Q: What does r2SCAN+rVV10 give for Cs4InSbCl12 in P4/mmm?
A: The ρ is 3.65 g/cm^3, the energy relative to the most stable decomposition products is -22 meV per atom and the cohesive energy is 3.14 eV/atom.

Task: estimate the r2SCAN result for Mn3CoNi2As3 in Imm2, No. 44.
Answer: highest magnetic moment on any atom 3.68 μB, μ_0M_s 0.98 T, unsigned degree of spin polarisation at EF 84 % and energy change from FM to the most stable non-FM ordering 114 meV per magnetic atom

Task: estimate the r2SCAN result for AgCd in Fd-3m, No. 227.
Answer: formation energy -0.03 eV/atom
In the lab, Ag0.5Cd0.5 (alloy, Pm-3m) shows a formation enthalpy of -0.08022 eV/atom (304 K, liquid tin solution calorimetry).

Q: What does HSE06 give for Ge2HS4Cl in P1?
A: The calculated minimum direct band gap is 3.80 eV.